DFT results

r2SCAN+rVV10 predicts that one He atom in a-SiO2 (at the bottleneck of one simulation cell, within a ring of 7 Si and 7 O, centered 2.29 Å from the nearest atom of the unperturbed glass, shortest contact He···O 2.38 Å) (remark: a learned potential made the glass) has a distance covered in the barrier-crossing hop of 4.4 angstrom, a Δr_max of the glass atoms (initial to final state of the jump) of 0.0 angstrom, a saddle-point energy of that single hop relative to its higher-energy endpoint (lower-precision settings) of 0.20 eV and an activation energy for that single hop out of the deeper well (coarser computational settings) of 0.22 eV.
r2SCAN+rVV10 predicts that one Cl2 molecule in porous carbon-doped oxide (SiCOH) with a methyl-to-silicon ratio of 2:3 (Si27C18O45H54 supercell) (single-cell bottleneck, center-to-nearest-atom distance 2.77 Å in the pristine glass, closest approach 2.62 Å between Cl and H) (remark: the glass is a bond-switching model; for the intact gas, which may also react with the glass; a lower path may be missing; the top is approximate, as no saddle converged) has a distance covered in the barrier-crossing hop of 5.5 angstrom, a Δr_max of the glass atoms (initial to final state of the jump) of 0.3 angstrom, a saddle-point energy of that single hop relative to its higher-energy endpoint (lower-precision settings) of 0.13 eV and an activation energy for that single hop out of the deeper well (coarser computational settings) of 0.17 eV.